HSE06 run on ordered In₀.₄Ga₀.₂Al₀.₄Sb (R3m, rhombohedral), at 2 GPa finished: calculated minimum direct band gap = 0.665 eV